Computed values

crystal; space group; case; method; minimum eigenvalue of the elastic dipole tensor P(q = -1), electron chemical potential at the VBM (positive for a defect that expands the host) [eV]; intermediate principal component of the defect elastic dipole in charge state -1, Fermi energy at the valence-band maximum, positive for a defect that expands the host [eV]; P1 in the -1 charge state for EF = Ev (elastic dipole principal values ordered P1 ≥ P2 ≥ P3, positive for dilatation of the crystal) [eV]
diamond cubic silicon; Fd-3m, cubic; substitutional Zn atom neighboring a substitutional Zn atom (Zn_Si–Zn_Si), in its lowest form at each charge; r2SCAN; -4.6; 3.4; 10.1